Calculated properties

DFT-r2SCAN gives a (111)-oriented surface of lithium silver fluoride (Li<sub>2</sub>AgF<sub>4</sub>) [C2/c] a surface energy σ of 0.46 J/m^2.
r²SCAN+rVV10 gives palmierite-type Pb<sub>3</sub>V<sub>2</sub>O<sub>8</sub>(11-20) a surface energy σ of 0.55 J/m^2.
DFT-r2SCAN gives the (111) surface of Sc2OsAu [Fm-3m] a surface energy σ of 1.62 J/m^2.
DFT-r2SCAN predicts that intermetallic SrAg<sub>9</sub>Al<sub>2</sub>(312) [I4<sub>1</sub>/amd] has a surface energy σ of 0.95 J/m^2.